Computed values

At the B2GP-PLYP-D3(BJ)//ωB97X-D3(BJ) level, the gas-phase dissociative ionization e⁻ + Ru(allyl)Br(CO)2 → RuBr(CO)2 + allyl⁺ + 2 e⁻ (remark: not checked against measurements) shows a minimum energy thermochemically required for the reaction at 0 K of 10.52 eV. At the r2SCAN level, an O atom (bonded to 1 In, 1 Ga and 1 Zn at 1.92 to 2.07 Å) in amorphous InGaZnO4 (cooled at 270 K/ps) (defect-free, quenched sample 7) (remark: such values missed their lab check; a learned potential made the glass; the sign means little, as η is near 1) shows a ¹⁷O quadrupolar coupling constant C_Q of -5.63 MHz and a quadrupolar asymmetry of 0.90.